Calculated properties

Calculations on the reaction N-H* + SiH3(NiPr2) → N-SiH2(NiPr2)* + H2 (first ligand exchange) on β-Si$_{3}$N$_{4}$(0001) terminated with 6.0 NH$_{2}$ and 6.0 NH groups per nm² (simulation cell of area 1.50 nm²) with HSE06-D3(BJ)//r²SCAN+rVV10 yield a calculated gap of the thin slab with its surface states (before the step) of 4.14 eV, a highest occupied level of the slab (before the step, relative to vacuum) of -4.87 eV, a lowest unoccupied level of the slab (before the step, relative to vacuum) of -0.73 eV, a calculated gap of the thin slab with its surface states (at the transition state) of 4.50 eV, a calculated gap of the thin slab with its surface states (after the step, with any gaseous product gone) of 4.20 eV and a highest occupied level of the slab (after the step, with any gaseous product gone, relative to vacuum) of -4.97 eV.
Calculations on the etch step (*Si)(*SiH)2SiH + MeOH(g) → (*Si)(*SiH)2Si(OCH3) + H2(g) (MeOH replacing H) on Si(110) with a monolayer of H (one on each outermost Si atom) (in-plane cell area of 1.25 nm²) with HSE06-D3(BJ)//r²SCAN+rVV10 (remark: its k-points omit Γ, so the gap may be too wide) yield a calculated gap of the thin slab with its surface states (before the step) of 2.51 eV, a highest occupied level of the slab (before the step, relative to vacuum) of -5.54 eV, a lowest unoccupied level of the slab (before the step, relative to vacuum) of -3.03 eV, a calculated gap of the thin slab with its surface states (at the transition state) of 2.48 eV, a calculated gap of the thin slab with its surface states (after the step, with any gaseous product gone) of 2.52 eV and a highest occupied level of the slab (after the step, with any gaseous product gone, relative to vacuum) of -5.30 eV.
Calculations on the etch step (*O)2SiF2 + CF2(g) → (*O)SiF2-CF2-*O (CF2 inserting into the Si-O back bond) on amorphous SiO$_{2}$ with a surface F coverage of 4.1 nm⁻² (initial bonds (Å) of one Si at the site: F 1.56, F 1.58, O 1.60, O 1.61, bond broken: 1.61 Å, cell area: 1.45 nm²) with HSE06-D3(BJ)//r²SCAN+rVV10 (remark: one edge is a state of the slab's back; one patch of a glass that a learned potential made; one site of one small amorphous model; the surface is metastable, as it has a lower form) yield a calculated gap of the thin slab with its surface states (before the step) of 7.63 eV, a highest occupied level of the slab (before the step, relative to vacuum) of -9.82 eV, a lowest unoccupied level of the slab (before the step, relative to vacuum) of -2.19 eV, a calculated gap of the thin slab with its surface states (at the transition state) of 7.20 eV and a calculated gap of the thin slab with its surface states (with the products adsorbed) of 7.45 eV.
With HSE06-D3(BJ)//r²SCAN+rVV10, we obtain for the etch step (*Ge)(*Si)(*SiCl)GeCl + Cl2(g) → (*Si)(*SiCl)GeCl2 + *GeCl (Cl2 breaking the Ge-Ge back bond) on (100)-oriented Si$_{0.5}$Ge$_{0.5}$ with a 2×1 surface whose dimer atoms each carry one Cl (at the Ge that starts bonded to Cl at 2.16, Si at 2.40, Si at 2.47 and Ge at 2.44 Å, whose 2.44 Å bond breaks, 1.22 nm² cell) (remark: its k-points omit Γ, so the gap may be too wide; one random arrangement of the alloy) a calculated gap of the thin slab with its surface states (before the step) of 1.89 eV, a highest occupied level of the slab (before the step, relative to vacuum) of -6.61 eV, a lowest unoccupied level of the slab (before the step, relative to vacuum) of -4.72 eV, a calculated gap of the thin slab with its surface states (at the transition state) of 0.63 eV and a calculated gap of the thin slab with its surface states (with the products adsorbed) of 1.94 eV.